Calculated properties

Task: estimate the r2SCAN+rVV10 result for Ge(100) 2×1 with both atoms of every dimer bearing one H, and Br in place of 6.3 H per nm² (1.28 nm^2 surface supercell) (remark: from a provisional projection).
Answer: mean ICOHP of the intact back bonds to Ge before the modification (surface Ge bonded to 1 Br of the added atoms) -5.08 eV and mean ICOHP of the intact back bonds to Ge after the modification (surface Ge bonded to 1 Br of the added atoms) -4.97 eV

Task: estimate the harmonic transition-state theory on rev-vdW-DF2 result for the dissociation of adsorbed Co(CO)$_3$(NO) into adsorbed Co(CO)$_2$(NO) and CO on the Al/Co-terminated CoAl(110) surface already bearing 4.4 CO per nm² (cell cross-section 0.91 nm^2) (remark: this method missed its lab check on clean surfaces' barriers; no saddle was found on the path; may be too fast, as any rise to the separated fragments isn't counted).
Answer: log10 of the reaction probability per collision from the gas (300 °C, if the layer doesn't block it) 0.0

Q: What does RPBE//r2SCAN+rVV10 give for the ligand transfer F* + Sn(acac)2 → acac* + SnF(acac), which hands acac to a top Y atom (originally bonded to 8 F) on (010) facet of YF$_3$ (1.66 nm^2 surface supercell) (remark: r2SCAN+rVV10 missed its lab check on barriers; a lower path may exist; a more strongly bound state lies off this path)?
A: The overall barrier (largest rise from any state to a later one, desorption included) is 1.11 eV.

Q: What does DFT (PBEsol) give for a 3-atom Co cluster on θ-TaN(0001), with a full layer of NH in the places of the next N (remark: an idealized termination; the same calculation in r2SCAN+rVV10 missed its lab check; reactions weren't searched for, so a lower one may exist)?
A: The energy of a form that breaks surface bonds, relative to the lowest intact form is 0.09 eV.

Q: What does HSE06 hybrid DFT give for the Sc-O pair ($\mathrm{Sc_{Al}}$–$\mathrm{O_{N}}$) in aluminum nitride (charge 0, spin 1/2, about C1 symmetry, nucleus: N with 4 Al at 1.87 to 1.90 Å, 3.6 Å from the atom with the most spin)?
A: The isotropic ¹⁴N hyperfine coupling a is 26.2 MHz, the axial ¹⁴N hyperfine coupling b (A∥ = a + 2b) is 1.65 MHz, the quadrupole coupling eQVzz/h of ¹⁴N is -0.24 MHz, the field-gradient asymmetry η is 0.84, the net spin on the atom (in its Voronoi cell) is 0.051 electrons and the net s spin on the atom (in its PAW sphere) is 0.008 electrons.

Task: estimate the r2SCAN meta-GGA result for Cl on C's site next to Mg on Si's site in 4H-SiC (space group P63mc) (in its lowest form at each charge) (remark: not checked against measurements).
Answer: lowest principal value of the elastic dipole (positive if it expands the crystal) (charge +1, Fermi level at the valence band top) 16.6 eV, middle principal value of the elastic dipole (positive if it expands the crystal) (charge +1, Fermi level at the valence band top) 23.3 eV and highest principal value of the elastic dipole (positive if it expands the crystal) (charge +1, Fermi level at the valence band top) 26.8 eV

Task: estimate the harmonic transition-state theory on rev-vdW-DF2 result for the reaction Rh(CH2CHCH2)(CO)2* → Rh(CH2CHCH)(CO)2* + H* on Rh(111) precovered with 2.0 CH2CHCH2 per nm² (1.01 nm² cell) (remark: this method missed its lab check on clean surfaces' barriers; may be too fast, as any rise to the separated fragments isn't counted).
Answer: log10 of the forward rate constant in s⁻¹ (200 °C) 6.5, log10 of the forward rate constant in s⁻¹ (300 °C) 7.7, log10 of the forward rate constant in s⁻¹ (400 °C) 8.4 and log10 of the reaction probability per collision from the gas (300 °C, if the layer doesn't block it) 0.0

Q: What does RPBE on r2SCAN geometries give for one impact of a neutral 25 eV Xe atom on isolated h-BN monolayer (incident along the normal, on a line that passes 0.71 Å from B at the top and 0.73 Å from N at the top, slab at 0 K, at the moment of the greatest force on the projectile) (remark: not checked against measurements; one trajectory, not a mean)?
A: The potential energy (relative to the slab at rest and the projectile far away) is 8.27 eV.

Q: What does r2SCAN meta-GGA give for a Ga atom (bonded to 4 O; 2.70 Å from the defect) at an O vacancy holding one H (charge -1; as H on metal; the missing O was bonded to 2 Ga and 1 Zn; nearest metals Ga at 1.3 Å, Ga at 1.7 Å, Zn at 2.1 Å, Ga at 3.0 Å and Ga at 3.5 Å) in amorphous InGaZnO_x (In/Ga/Zn molar ratio 1/4/1) (remark: such values missed their lab check; a learned potential made the glass; metals trap two of the electrons, and in HSE06 such forms are almost never as stable as charge +1; the sign means little, as η is near 1)?
A: The quadrupole coupling C_Q of ⁷¹Ga is 16.0 MHz and the field-gradient asymmetry η is 0.98.

Task: estimate the r2SCAN+rVV10 with HSE06 band edges result for Zn-site As ($\mathrm{As_{Zn}}$) in tetragonal ordered Mg$_{0.5}$Zn$_{0.5}$Se (space group P$\bar{4}$m2) (alloy with ordered site occupancies, growth conditions best suited to forming the defect, μ_As − μ_As(elemental) = 0 eV, μ_Zn − μ_Zn(elemental) = -1.43 eV) (remark: the defect may not keep this charge in a larger cell; an unsure finite-size correction; not checked against measurements).
Answer: formation energy with Fermi level at valence band top (charge +3) 0.06 eV

Q: What does r2SCAN ΔSCF on r2SCAN+rVV10 geometries give for an O atom (in HO2; bonded to H and O, and to Zn of the surface; donating an H bond to O) of the adsorbed product of the step OH* + H2O2 → OOH* + H2O on (0001) face of wurtzite-structure ZnO after hydroxylation, carrying 5.6 OH bridges per nm² (surface coverage 0.92 nm⁻²) (remark: the slab has an unscreened polarization field; the slab's own field lowers the top's lines by roughly 0.2 eV against the substrate's; the product may have lower forms; less sure, as electrons probably drifted into a level that the hole pulls down)?
A: The core-level O 1s binding energy (from the vacuum level of the adsorbate-free surface, calibrated to one measured line) is 535.67 eV and the core-level O 1s binding-energy shift (relative to the substrate's own line) is 2.39 eV.

Q: What does rev-vdW-DF2 give for AlH$_3$(N(CH$_3$)$_3$)(ads) on Ru(0001) at a preadsorbed F coverage of 11.8 nm⁻² (cell cross-section 1.02 nm^2) (remark: this method missed its lab check on clean surfaces; an adsorbed state may be short-lived; it may split as it lands)?
A: The adsorption energy (negative if bound) is -4.33 eV.